Task: estimate the r²SCAN result for Hg5SSe4 (space group R3m).
Answer: volume per atom 28.8 Å^3/atom

Task: estimate the r²SCAN result for titanium zinc silicide (TiZn2Si) (space group P4/mmm) (-2% biaxial strain in the (001) plane) (remark: without LO-TO splitting).
Answer: highest phonon wavenumber at q = 0 (without LO–TO splitting) 370 cm-1

Q: What does PBEsol+D3(BJ) give for Au2S2SiTe2Zn (space group C2)?
A: The volume per atom is 24.6 Å^3/atom.

Task: estimate the DD-RSH-CAM result for Br4O4Sc3V (space group Fmm2) (at 3 GPa).
Answer: total magnetic moment per atom 0.17 μB/atom

Task: estimate the PET-MAD-S 1.6 (machine-learned potential) result for AgIn2PS2 (space group I-4m2).
Answer: ΔEf -0.51 eV per atom

Task: estimate the PET-OMat-S (machine-learned potential) result for B6In2N5P3 (space group P3m1).
Answer: lowest zone-centre optic mode frequency (negative when imaginary) 44.48 cm-1

Q: What does PBEsol give for Mg2SSe (space group P-4m2) (4 + 4 superlattice)?
A: The theoretical band-gap energy is 2.68 eV.

Task: estimate the PET-OMAD-S (machine-learned potential) result for the Lu-Mo compound LuMo5 (space group P4/mmm) (+1% uniaxial strain along [100]) (remark: without LO-TO splitting).
Answer: highest phonon wavenumber at q = 0 (without LO–TO splitting) 251 cm-1